Simulation summary

Calculations on Y11Zn4Al9 [Cmmm] with r2SCAN meta-GGA yield a real part of the dielectric function at 633 nm of 0.58 and a dielectric loss factor ε″ at 633 nm wavelength of 24.
Calculations on Co<sub>3</sub>SrB<sub>2</sub> [P6/mmm, no. 191] with r2SCAN meta-GGA yield a real part of the dielectric function at 633 nm of 2.2 and a dielectric loss factor ε″ at 633 nm wavelength of 15.
With r2SCAN meta-GGA, we obtain for Sn<sub>4</sub>Ag<sub>3</sub>PtSr<sub>2</sub> [P-4m2, no. 115] a real part of the dielectric function at 633 nm of -7.2 and a dielectric loss factor ε″ at 633 nm wavelength of 8.8.
With r2SCAN meta-GGA, we obtain for Ni<sub>7</sub>Ti<sub>3</sub> [C2/m, no. 12] a real part of the dielectric function at 633 nm of 12 and a dielectric loss factor ε″ at 633 nm wavelength of 36.